{"formula": "B4 OZn", "case": "Sn_Zn–Cu_Zn pair, charge +2, spin 1/2, about C1 symmetry, nucleus: Cu with 4 O at 1.89 to 2.30 Å, part of the defect and with the most spin", "xc": "DD-PBE0 on HSE06 geometries", "remark": "not checked against measurements", "quadrupole coupling eQVzz/h of ⁶³Cu [MHz]": 97.9}
{"formula": "α-quartz SiO2", "sg": "P3221", "case": "Hf on Si's site next to interstitial Cu, charge +2, spin 1/2, about C1 symmetry, nucleus: Cu with 4 O at 1.89 to 2.24 Å, part of the defect and with the most spin", "xc": "r²SCAN on HSE06 geometries", "remark": "not checked against measurements", "quadrupole coupling eQVzz/h of ⁶³Cu [MHz]": -67.4}